HSE06 gives an O vacancy with added NH near the interface of amorphous SiO2 on amorphous InGaZnO4 (model 2) (1.7 Å into the amorphous SiO2 from interface 1) (remark: one site in one model; shallow levels aren't counted; the passivant doesn't stay bonded at the defect; includes a wider rearrangement of the stack) a stable charge with the Fermi level at the VBM of amorphous InGaZnO4 of 3 e and a stable charge with the Fermi level at the CBM of amorphous InGaZnO4 of 0.00 e. HSE06 gives O vacancy with added S near the amorphous Al2O3/amorphous InGaZnO4 interface (within non-crystalline InGaZnO4, 1.5 Å from interface no. 1) (remark: one site in one model; shallow levels aren't counted) a stable charge with the Fermi level at the VBM of amorphous InGaZnO4 of 2 e and a stable charge with the Fermi level at the CBM of amorphous InGaZnO4 of 0.00 e.